DFT results

Hf2AgCu (P4mm), (110) surface, 9.4 Å film | r²SCAN+SOC (remark: doubtful: it includes the strain energy of another functional's geometry) | specific surface energy: 1.84 J/m2
ordered Cd₀.₂Hg₀.₈Te (Cm), In_Hg center (site 2 of 2), 1 in 12 | HSE06 | theoretical electronic gap between occupied and empty levels: 0.000 eV
Cr₃C₂ (Cmcm), (110) facet, 8.0 Å film | PBEsol | near-Fermi-level density of states (DOS, window half-width ≈ 0.2 eV): 0.964 states/eV per atom
Sr₂Au₃Ga (Pmm2), Si_Ga center, 1 in 4 | r²SCAN+SOC (remark: doubtful: it includes the strain energy of another functional's geometry) | energy of substitution: 0.11 eV
MnPd₉Au₂ (P4/mmm), Cu_Au center, 1 in 4 | SevenNet-l3i5 (machine-learned potential) | energy of substitution: -0.04 eV
NbSn₂S₆ (C2/m), 2D sheet, 2 layers | r²SCAN+D3(BJ) | cleavage energy: 0.33 J/m2
Ti₁₀Ga₆N (P3̄1m) | HSE06 | near-Fermi-level density of states (DOS, window half-width ≈ 0.4 eV): 0.626 states/eV per atom
Hf₅CN₄ (I4/mmm), (001) facet, 11.3 Å film | r²SCAN+SOC | workfunction: 1.98 eV